First-principles data

free-standing (001) slab of monoclinic (P21/c) HfO2 with 2 cation layers, with 2 H2O taken up on each face per 26 Å² cell / r2SCAN+rVV10 (remark: the same calculation in HSE06 missed its lab check; sensitive to the arrangement of H; the k-mesh can miss a band edge) / ionization energy from the bulk VBM averaged over both surfaces 6.30 eV
freestanding (011)-oriented Hf0.5Zr0.5O2 thin film 6 cation layers thick, cut from the ferroelectric orthorhombic Pca2_1 phase, polar axis c, Hf and Zr in alternate planes, with 1 × (F⁻ added on the positive face and O replaced by F on the negative face) per 37 Å² cell / HSE06 on r2SCAN+rVV10 geometries (remark: not checked against measurements; the k-mesh can miss a band edge) / IP of the P+ surface 8.86 eV / VBM depth below the vacuum level of the negative polar face 6.83 eV / electron affinity (positive polarization face) 3.84 eV / electron affinity E_vac − E_C on the side with negative bound polarization charge 1.81 eV / calculated band gap E_g (counting any surface states) 5.02 eV
freestanding (001)-oriented tetragonal ZrO2 (P42/nmc) thin film with a thickness of 8 cation layers, indexed on a 3.6 × 3.6 × 5.2 Å cell, with 2 H2O taken up on each face per 26 Å² cell / HSE06 on r2SCAN+rVV10 geometries (remark: not checked against measurements; it may have no barrier to the lower form; sensitive to the arrangement of H; only metastable; the k-mesh can miss a band edge) / ionization energy averaged over both surfaces 7.33 eV / electron affinity averaged over both surfaces 1.78 eV / calculated band gap E_g (counting any surface states) 5.54 eV